formula  space group  system  functional  remark  result
IrNi5  C2/m  -  optB88-vdW  -  total magnetic moment per atom 0.44 μB/atom
FePd6Sb  P4/mmm  -  r2SCAN  -  total magnetic moment per atom 0.59 μB/atom
Sr2MoCdO6  Fm-3m  -  PBEsol  without LO-TO splitting  maximum zone-center phonon frequency (no LO-TO splitting) 846 cm^-1
SnGeSSe3  P21/m  (100) biaxial strain, ε = +4.5%  HSE06+D3  -  cell volume per atom 25.4 Å³ per atom